| formula | method | remark | result |
|---|---|---|---|
| Ga on Sn's site in free-standing monolayer 1T-SnS2 | HSE06 | not checked against measurements | formation energy of the neutral defect relative to solid Ga and α-Sn 1.11 eV |
| cleavage of hydrogen from surface-bound Si₂H₆, with SiH₃SiH₂ and H both staying adsorbed, on C54-TiSi₂(111) terminated by silicon | r2SCAN+rVV10//rev-vdW-DF2 | the same calculation in rev-vdW-DF2 missed its lab check | energy barrier for the surface reaction from the adsorbed initial state 0.05 eV; apparent activation barrier, referenced to the gas-phase reactant -0.56 eV |